Computed values

L10 PtZn [P4/mmm], (102) surface by r2SCAN meta-GGA → surface energy 1.67 J/m²
Lu2W3O12 [Pbcn], compare: mixture by LDA against the same mixture relaxed again → E(compound) − E(competing-phase mixture) in DFT-LDA 92 meV atom⁻¹
Ta4Ga2N [Pbam] by r2SCAN meta-GGA → K0 212 GPa
MoMg3O6 [R3, no. 146] by r2SCAN+U → rigidity modulus 80 GPa, E 204 GPa
Y2ThC2 [P-3m1] by vdW-DF3-opt2 → crystal density 6.71 g cm⁻³
Al8Ag [I4/mmm, no. 139] by r2SCAN meta-GGA → total magnetic moment per atom 0.00 Bohr magnetons per atom
TiV [P21/m] by DFT (PBEsol) → ΔEf 0.10 eV per atom
Cd2SiO4 [Fddd], neutral O vacancy by r2SCAN meta-GGA → total magnetic moment change ΔM upon vacancy formation 0.00 μB
KAlO2 (potassium aluminate) [Pbca, no. 61] by HSE06 hybrid DFT → total magnetic moment per atom 0.00 Bohr magnetons per atom
SnGe [F-43m], (100) surface by r2SCAN meta-GGA (remark: on the Ge side of (100), next to Ge) → final-state energy for H2 dissociation onto adjacent sites (r2SCAN) -0.92 eV
(010) GaZrHf2N surface [Cmcm, no. 63] by r2SCAN meta-GGA → WF 4.89 eV
VSn3Ti16O40 [P1, no. 1] by r2SCAN meta-GGA → rigidity modulus 99 GPa, E 252 GPa
Ga4CoSr [Pmma, no. 51] by r2SCAN meta-GGA → V/N 18.4 Å^3/atom
(11-1) CrBi17Y6O36 surface [P1, no. 1] by r2SCAN meta-GGA (remark: perhaps lowered by a distortion) → surface energy 0.50 J/m²
(311) γ-iron disilicide surface by r2SCAN meta-GGA (remark: perhaps lowered by a distortion) → surface energy 1.60 J/m²
Cu2SiTe3 [Cc] by r2SCAN meta-GGA → ΔEf -0.11 eV per atom